1. HfTi2Ru3Fe3Ge3 [Imm2]: vdW-DF2 enthalpy of mixing ΔH_mix from the F-43m end members TiRuFeGe and HfRuFeGe 5.988 meV per atom